First-principles data

Cu₈V [I4/mmm, tetragonal] | DFT-r2SCAN (remark: not the ground state) | ρ_calc 8.659 g/cm³ | mean nearest-neighbour (NN) spacing 2.511 Å | lattice constant a 7.615 Å | length of lattice vector c 3.699 Å | mean distance between the copper site and the 12 closest atoms 2.562 Å
Ni₇Co₃ [C2/m, monoclinic] | DFT-PBEsol | net spin moment 1.0 Bohr magnetons per atom
Zr₄S₆SeTe [P3m1, trigonal] | vdW-DF-cx (remark: doubtful: it includes the strain energy of another functional's geometry) | heat of formation -1.7 eV per atom
Fe2PtAlC [P4/mmm] | DFT (LDA) | net spin moment 0.2 Bohr magnetons per atom
CuIr7 [Fm-3m], -3% biaxial strain in the (001) plane, other dimensions held | GFN1-xTB (tight binding) | energy difference ΔE with respect to the unstrained lattice 37.62 meV per atom | average in-plane stress (tensile positive) -15.46 GPa
La3RuPb [Pm-3m] | DFT-HSE06 | theoretical band gap 0.0 eV
NiCaSi₂ [P6₃/mmc, hexagonal], -1% axial strain in the [0001] direction | mTASK | electronic density of states near the Fermi level (within about 0.2 eV) 0.255 states/eV per atom
Sr2AsBr [R-3m], on the lattice of Sr2AsCl | GLLB-SC | conduction-band effective mass 0.46 m₀
VHfSe₃Te [P3m1, trigonal] | DFT-HSE06 | theoretical band gap 0.0 eV
SiC [P3m1, trigonal], ε_biax = +1% in the (112̄0) plane | evGW0@r2SCAN | theoretical band gap 2.7 eV [experiment: unstrained SiC (4H, P63mc): band gap 3.2 eV (298 K)]
C2H6Hg [P21/c] | PET-OMat-S+D3(BJ) (machine-learned potential) | average volume per atom 11 A^3/atom
Mg2AlBiO6 [R3] | DFT-r2SCAN | average volume per atom 11 A^3/atom
AgCu2Bi4 [R-3m] | DFT-HSE06 | electronic density of states near the Fermi level (within about 0.2 eV) 0.390 states/eV per atom
SiGe₇ [P4̄m2, tetragonal], +1.5% axial strain in the [001] direction | DFT-PBEsol | average volume per atom 23 A^3/atom
SbB3N4 [Cm] | rev-vdW-DF2 | lowest optical phonon frequency at Γ (imaginary shown as negative) 98.77 cm-1
Sc₂LuAl₃O₉ [P3m1, trigonal] | LAK (remark: doubtful: it includes the strain energy of another functional's geometry) | heat of formation -3.3 eV per atom
Mo₅AlTiTa [I4mm, tetragonal] | optPBE-vdW | heat of formation -0.1 eV per atom
Sn₂Al₅ [C2/m, monoclinic] | PET-OMAD-S (machine-learned potential) | Voigt–Reuss–Hill shear modulus 13.97 GPa | VRH-averaged elastic modulus E 38.66 GPa | VRH Poisson's ratio 0.384 | vL (polycrystal) 4.071 km s⁻¹ | speed of sound (shear waves, polycrystal) 1.770 km s⁻¹ | Debye characteristic temperature from elastic data 220.0 K
wurtzite AlAs [P63mc], -2% uniaxial strain along [0001] | GFN1-xTB (tight binding) | energy difference ΔE with respect to the unstrained lattice 3.222 meV per atom | axial stress under uniaxial loading (tensile positive) -2.368 GPa
Hf2Pt3Cu3 [Pmmm] | PET-OMAD-S (machine-learned potential) | average volume per atom 15 A^3/atom
Ir₂TaYSb₂ [Pmn2₁, orthorhombic] | DFT-r2SCAN | hole effective mass (harmonic mean over directions) 0.477 m₀
γ-CuTi-type AgTi, -1.6% axial strain in the [110] direction | DFT-PBEsol | theoretical band gap 0.0 eV
CaWSe4 [I41/a] | PET-MAD-S 1.6 (machine-learned potential) | average volume per atom 27 A^3/atom
GaNiPdMn [I4̄m2, tetragonal], ε_biax = -1% in the (001) plane | DFT-PBEsol | lattice constant a 3.777 Å | length of lattice vector c 7.170 Å | ρ_calc 9.410 g/cm³ | mean nearest-neighbour (NN) spacing 2.604 Å | min. Ga–1NN distance 2.604 Å | longest Ga–X distance (X = first-shell neighbor) 2.671 Å